PbSnS2 (No. 6) / vdW-DF3-opt2 / theoretical density: 6.46 g/cm3 / E_compound − E_competing phases: 15 meV atom⁻¹; vs measured: PbSnS2 (teallite, Pnma): density 6.567 g/cm³ (calculated from X-ray cell)
Hg13Te2 (No. 164) / r2SCAN+rVV10 / incompressibility: 30 GPa
K2B3N4H (No. 14) / DFT (r2SCAN) / ΔH_f: -0.95 eV per atom
NaPb2HoO6 (Pmc21) / DFT (r2SCAN) / theoretical density: 8.66 g/cm3
Sc2WRu5B2 (No. 127) / DFT (r2SCAN) / magnetic moment: 0.00 Bohr magnetons per atom
Li4Sr2CaGe2N6 (No. 8) / hybrid DFT (HSE06) / computed smallest direct gap: 3.70 eV / computed E_gap with SO coupling: 3.62 eV
BaCuAl3N4 (No. 2) / hybrid DFT (HSE06) / atomic volume: 12.1 Å³ per atom
MgAl2TiO6 (No. 146), neutral vacant O site (Va_O) / r2SCAN+U / vacancy-induced Δμ_tot: 2 Bohr magnetons
La4AlN5 (Cmc21) / r2SCAN+rVV10 / atomic volume: 17.2 Å³ per atom
Rb2Mg3Mo6O16 (P-3m1) / DFT (r2SCAN) / ΔH_f: -2.30 eV per atom
HfPdGe(1 1 1) (No. 216) / DFT (r2SCAN) / surface energy γ: 1.89 J/m2
Rb2ZnMn2Se4 (No. 72) / DFT (r2SCAN) / theoretical density: 4.44 g/cm3 / E_compound − E_competing phases: -2 meV atom⁻¹ / cohesive energy of the solid: 3.34 eV per atom
MgCd4O5 (C2/m) / DFT (r2SCAN) / theoretical density: 7.46 g/cm3 / E_compound − E_competing phases: 44 meV atom⁻¹ / cohesive energy of the solid: 3.58 eV per atom
Ti2VW(3 1 1) (No. 225) / r2SCAN+rVV10 / vacuum work function: 3.74 eV
double perovskite La2NiOsO6 / DFT (r2SCAN) / theoretical density: 8.36 g/cm3 / E_compound − E_competing phases: 48 meV atom⁻¹ / cohesive energy of the solid: 6.22 eV per atom
Zr4AlC2(0001) (No. 194) / DFT (r2SCAN) / vacuum work function: 4.51 eV
SrMg2AlN3 (No. 61) / DFT (r2SCAN) / magnetic moment: 0.00 Bohr magnetons per atom
MgCdPtO4 (Imma) / DFT (r2SCAN) / ΔH_f: -1.54 eV per atom
Lu16W7ReO47N (P1) / r2SCANh / ΔH_f: -3.18 eV per atom
LuBiO4 (P4/nbm) / r2SCAN+rVV10 / atomic volume: 12.5 Å³ per atom
Ba4GaON3 (No. 61) / hybrid DFT (HSE06) / computed electronic band gap: 2.20 eV
Ga5Al3TiO14 (No. 1) / DFT (PBEsol) / shear modulus G: 107 GPa / elastic modulus: 275 GPa
FeRuP (No. 189) / DFT (r2SCAN) / maximum on-site magnetic moment: 1.73 Bohr magnetons / saturation magnetization: 0.00 T / absolute value of the spin polarization at E_F: 0.00 % / FM stabilisation energy against the most favourable competing order: -67 meV per magnetic atom
Ho2Si2O7 (No. 14) / DFT (r2SCAN) / ΔH_f: -3.50 eV per atom